Computed values

According to rVV10, Ru2Cl3Br3 (space group Amm2, orthorhombic) has a cell length a of 5.810 Å, a b lattice parameter of 10.82 Å and a unit-cell edge length c of 6.263 Å.
At the DFT (PBE) level, Zn substituting for Au in AuAg (space group R-3m) (25% Zn) shows a cell length a of 2.905 Å, a unit-cell edge length c of 14.40 Å, a mean dopant-site bond length (CN = 12) of 2.917 Å and a volume change per atom of -2.251 %.